Calculated properties

Calculations on Sc3AlN4 in P4/mmm with PBE (remark: without LO-TO splitting) yield a maximum zone-center phonon frequency (no LO-TO splitting) of 731 cm-1.